| crystal | symmetry | case | functional | remark | me* [m₀] |
|---|---|---|---|---|---|
| Cu2GaAlO4 | C2/m, No. 12 | - | PBE+U | - | 0.46 |
| Ga5AlP6 | P3m1, No. 156 | +1% uniaxial strain along [1-100], other dimensions held | GGA-PBE | - | 0.17 |
| Pb2ZrSnSe6 | Cm, No. 8 | - | mBJ | - | 0.71 |
| K2TaBiO6 | Fm-3m, No. 225 | - | r²SCAN | - | 0.27 |
| In3AlN4 | Pm, No. 6 | - | GGA-PBEsol | - | 0.07 |
| Al4Sb3P | P-43m | +1% uniaxial strain along [111] | PBE+D3 | - | 0.21 |
| Li2TaNbO6 | C2, No. 5 | +1% uniaxial strain along [010] | GGA-PBE | doubtful | 3.81 |
| Ge4SSe2Te | Pm, No. 6 | - | PW91 | doubtful | 0.23 |